{"formula": "Al4BC", "sg": "P3m1", "xc": "r2SCAN", "formation energy [eV/atom]": 0.08}
{"formula": "O6 Ti1 V2", "sg": "Pmn2₁", "xc": "r2SCAN+U", "formation energy [eV/atom]": -2.73}
{"formula": "Ba1 Ho1 Li3 O4", "sg": "P2₁/m", "xc": "r2SCAN", "formation energy [eV/atom]": -2.65}
{"formula": "Au2 C1 Se1", "sg": "P1", "xc": "r2SCAN+rVV10", "formation energy [eV/atom]": 0.00}
{"formula": "Se5 Sr2 Y2", "sg": "C2/m", "case": "without spin polarization", "xc": "r2SCAN", "formation energy [eV/atom]": -2.27}
{"formula": "BiCu4O3", "sg": "P-1", "case": "no spin", "xc": "r2SCAN+rVV10", "formation energy [eV/atom]": -0.65}
{"formula": "Hf1 P1 S6 Sb1", "sg": "P1̄", "xc": "r2SCAN+rVV10", "formation energy [eV/atom]": -0.75}
{"formula": "F3 Ir2 K3 O6", "sg": "R3̄c", "xc": "r2SCAN", "formation energy [eV/atom]": -1.47}
{"formula": "Au2 O1 Se4 Zr1", "sg": "P2₁/m", "xc": "r2SCAN+rVV10", "formation energy [eV/atom]": -0.96}
{"formula": "Fe17 O24", "sg": "Pm", "xc": "r2SCAN+U", "formation energy [eV/atom]": -1.63}
{"formula": "As3 Cu2 Sr1 Ta1", "sg": "P2₁/c", "xc": "r2SCAN", "formation energy [eV/atom]": -0.57}
{"formula": "F2 Ru3 S5", "sg": "P2₁", "xc": "r2SCAN+rVV10", "formation energy [eV/atom]": -1.01}
{"formula": "Ge1 O12 Pr2 Pt1 Ru2", "sg": "P312", "xc": "r2SCAN+rVV10", "formation energy [eV/atom]": -1.92}
{"formula": "Co1 F7 Sn1", "sg": "P1̄", "xc": "r2SCAN+U+rVV10", "formation energy [eV/atom]": -2.41}
{"formula": "Tl4O(CO3)", "sg": "Pc", "xc": "r2SCAN", "formation energy [eV/atom]": -1.03}
{"formula": "suolunite (Ca2Si2O5(OH)2·H2O)", "sg": "Fdd2", "xc": "r2SCAN", "formation energy [eV/atom]": -2.44}